DFT-PBEsol run on scandium gallium aluminum nitride (ScGa2Al2N5) (R3m) (remark: without LO-TO splitting) finished: top zone-centre optical mode = 782 cm⁻¹
PET-OMAD-S (machine-learned potential) run on ZrSi2Ge (I4/mmm) (remark: without LO-TO splitting) finished: top zone-centre optical mode = 269 cm⁻¹